Simulation summary

optB88-vdW gives a sheet of Hf3ZrS2Se4Te2 (remark: doubtful: it includes the strain energy of another functional's geometry) a mixing energy relative to isostructural Hf₂SSe₂Te and Zr₂SSe₂Te sheets of -0.894 meV/atom.